Computed values

compound	space group	system	method	result	lab value
CuSe2	C2/m, #12	-	r²SCAN	mean Bader basin volume (Cu) 12.7 Å³; mean Bader basin volume (Se) 24.4 Å³	-
Fr2S4U	I4/mmm, #139	-	r2SCAN+rVV10	nearest neighbours (U–S) 2.45 Å; nearest neighbours (Fr–S) 3.65 Å	-
AgPdTi	I4mm, #107	-	r²SCAN	wavelength (dip in reflectance) 500 nm; reflectance (dip in reflectance) 43 %	-
Ce2KNaSe4	P2/m, #10	-	r2SCAN+rVV10	electrons per atom (filled shells, K 3p) 6.0; band centre from the valence band top (filled shells, K 3p) -14.16 eV; electrons per atom (filled shells, Ce 5d) 1.7; electrons per atom (filled shells, Ce 4f) 1.2; band centre from the valence band top (filled shells, Ce 4f) -0.35 eV; electrons per atom (filled shells, Se 4p) 4.8	-
Fe2KSe3	Cmcm, #63	-	r2SCAN + SOC	magnetic anisotropy constant 0.16 MJ/m³; magnetic anisotropy energy 0.079 meV per magnetic atom	-
KO5Sr2Tc	Immm, #71	-	HSE06	computed band gap 0.00 eV	-
Cl6Fr2KYb	Fm-3m, #225	-	r2SCAN+rVV10	nearest neighbours (Yb–Cl) 2.58 Å; nearest neighbours (K–Cl) 2.94 Å; nearest neighbours (Fr–Cl) 3.90 Å	-
Ca2InO6Ru	C2/m, #12	-	HSE06	computed least direct gap 2.56 eV	-
Sr5Zn5Ga2	C2/m	-	r²SCAN	resistivity times mean free path along worst axis 22.6 ×10⁻¹⁶ Ω m²	-
Y3Mg3CuAgAu	P-6	-	r²SCAN	width of hyperbolic range 0.00 eV; mean interband ε2 from 800 to 2500 nm 39	-
P3Pd7	R-3, #148	-	r²SCAN	shear modulus 28.9 GPa; Young's modulus 82.0 GPa; Poisson ratio 0.42; density 9.42 g/cm³; hydrostatic bulk modulus 162 GPa; universal anisotropy index 0.88	P3Pd7 (rhombohedral, R3): density = 9.53 g/cm³ (X-ray density, X-ray diffraction)
La3YSn12	P4/mmm	119Sn Mössbauer spectrum	r²SCAN	mean isomer shift against CaSnO3 or SnO2 2.48 mm/s	-
PtRu4V5	P4/mmm, #123	Ru-99 Mossbauer data	r²SCAN	mean isomer shift against Ru metal 0.11 mm/s	-
CuIr3	C2/m, #12	-	r²SCAN	states at the Fermi level 0.69 per eV per atom	-
AsCu3F12Tl2	R-3m, #166	-	r2SCAN+U+rVV10	states at Fermi level with spin-orbit coupling 0.37 per eV per atom	-
AmF7Pb	P21, #4	-	r²SCAN	formation energy -2.94 eV/atom	-